First-principles data

v2-sregTM predicts that the (10-11) HfMn6Sn6 surface [P6/mmm] (12.2 Å film) has a density of electronic states g(E) within roughly 0.2 eV on either side of the Fermi level of 0.505 states/eV per atom, a spin polarisation in the vicinity of the Fermi level of -1.57 % and a largest on-site spin moment of 3.046 Bohr magnetons.

PBEsol gives Sr2Pd2Ga [Fdd2] a density of electronic states g(E) within roughly 0.2 eV on either side of the Fermi level of 0.527 states/eV per atom, a G_H of 24.91 GPa, a VRH Young's modulus of 65.05 GPa, a Voigt-Reuss-Hill Poisson ratio ν_VRH of 0.305, a polycrystalline P-wave velocity of 3.710 km s⁻¹ and a speed of sound (shear waves, polycrystal) of 1.964 km s⁻¹.

PBEsol predicts that the (110) LaIr2Al3 surface [Cmcm] (18.5 Å film) has a density of electronic states g(E) within roughly 0.2 eV on either side of the Fermi level of 0.511 states/eV per atom.

r²SCAN gives the (11-20) surface of Hf2InN [R3m] (9.6 Å film) a density of electronic states g(E) within roughly 0.2 eV on either side of the Fermi level of 0.477 states/eV per atom.

r2SCAN+D3(BJ)-ATM+SOC gives the (100) SrAu3Si2 surface [C2/m] (21.9 Å film) a density of electronic states g(E) within roughly 0.2 eV on either side of the Fermi level of 0.316 states/eV per atom.

optPBE-vdW gives a slab cut parallel to the (100) plane of BaCuGe3 (about 9 Å thick (on the ordered crystal's own axes), with Au for the outermost Cu) (remark: doubtful) a density of electronic states g(E) within roughly 0.2 eV on either side of the Fermi level of 0.296 states/eV per atom.

rev-vdW-DF2 gives the (11-20) LaPd2Ga surface [R-3m] (6.6 Å film) a density of electronic states g(E) within roughly 0.2 eV on either side of the Fermi level of 0.600 states/eV per atom.

HSE06+D3(BJ) gives a 2D sheet of MoReS3Te [Pm] (5 layers) (remark: doubtful: the cells may differ in a second way, such as a distortion that only some of them made, so their differences needn't come from the stated change) a density of electronic states g(E) within roughly 0.2 eV on either side of the Fermi level of 0.477 states/eV per atom.

r2SCAN+SOC predicts that the (100) LaPdAuSn2 surface [P4/nmm] (6.9 Å film) has a density of electronic states g(E) within roughly 0.2 eV on either side of the Fermi level of 0.724 states/eV per atom.

PBEsol gives the (100) surface of RhPtNi2 [I-4m2] (7.3 Å film) a density of electronic states g(E) within roughly 0.2 eV on either side of the Fermi level of 1.875 states/eV per atom, a spin polarisation in the vicinity of the Fermi level of -19.23 % and a largest on-site spin moment of 0.560 Bohr magnetons.

PBEsol gives the (110) Mg2AuSn surface [P4/mmm] (6.9 Å film) (remark: doubtful) a density of electronic states g(E) within roughly 0.2 eV on either side of the Fermi level of 0.500 states/eV per atom.

MS1 gives rubidium [I4/mmm] a density of electronic states g(E) within roughly 0.2 eV on either side of the Fermi level of 0.856 states/eV per atom and an average electron speed at the Fermi level of 7.897 10⁵ m/s.

r2SCAN+SOC gives the (100) surface of CaAuCuGe2 [I-4m2] (10.6 Å film) a density of electronic states g(E) within roughly 0.2 eV on either side of the Fermi level of 0.416 states/eV per atom.

optB88-vdW gives the (010) CaYPt2 surface [Amm2] (9.6 Å film) a density of electronic states g(E) within roughly 0.2 eV on either side of the Fermi level of 0.577 states/eV per atom.

HSE06 predicts that Ti3CoPd2 [P4/mmm] has a density of electronic states g(E) within roughly 0.2 eV on either side of the Fermi level of 0.417 states/eV per atom, a spin polarisation in the vicinity of the Fermi level of 48.99 % and a largest on-site spin moment of 1.584 Bohr magnetons.

rVV10 predicts that Hf2ZrS4Te2 [C2/m] has a density of electronic states g(E) within roughly 0.2 eV on either side of the Fermi level of 0.137 states/eV per atom, a G_H of 18.55 GPa, a VRH Young's modulus of 46.24 GPa and a Voigt-Reuss-Hill Poisson ratio ν_VRH of 0.246.

HSE06 gives LaIrSn3 [I4mm] a density of electronic states g(E) within roughly 0.2 eV on either side of the Fermi level of 0.260 states/eV per atom.

optB86b-vdW gives the (11-20) wurtzite manganese telluride surface (8.9 Å film) (remark: not the ground state) a density of electronic states g(E) within roughly 0.2 eV on either side of the Fermi level of 0.638 states/eV per atom, a spin polarisation in the vicinity of the Fermi level of -69.35 % and a largest on-site spin moment of 4.314 Bohr magnetons.

r²SCAN predicts that a slab cut parallel to the (001) plane of molybdenum (about 8 Å thick) has a density of electronic states g(E) within roughly 0.2 eV on either side of the Fermi level of 0.812 states/eV per atom.

PBEsol gives the (100) V4N3 surface [I4/mmm] (4.0 Å film) a density of electronic states g(E) within roughly 0.2 eV on either side of the Fermi level of 0.680 states/eV per atom.

r2SCAN+rVV10 predicts that the (111) Ni6Zn2C surface [Fm-3m] (16.6 Å film) has a density of electronic states g(E) within roughly 0.2 eV on either side of the Fermi level of 0.428 states/eV per atom.

PBEsol gives PtAgCu5Al [R3m] a density of electronic states g(E) within roughly 0.2 eV on either side of the Fermi level of 0.354 states/eV per atom, an elastic stiffness constant C11 of 264.9 GPa, an elastic stiffness constant C12 of 128.2 GPa, an elastic stiffness constant C13 of 102.9 GPa, an elastic stiffness constant C33 of 278.8 GPa and an elastic stiffness constant C44 of 29.26 GPa.

PBEsol gives the (10-11) surface of HfFe6Sn6 [P6/mmm] (8.1 Å film) (remark: not the ground state) a density of electronic states g(E) within roughly 0.2 eV on either side of the Fermi level of 0.893 states/eV per atom, a spin polarisation in the vicinity of the Fermi level of -19.65 % and a largest on-site spin moment of 2.369 Bohr magnetons.

HSE06 gives a slab cut parallel to the (010) plane of IrCo (about 8 Å thick ({0001} on the underlying hexagonal axes), with Ni for the outermost Co) a density of electronic states g(E) within roughly 0.2 eV on either side of the Fermi level of 0.524 states/eV per atom, a spin polarisation in the vicinity of the Fermi level of 18.45 % and a largest on-site spin moment of 2.220 Bohr magnetons.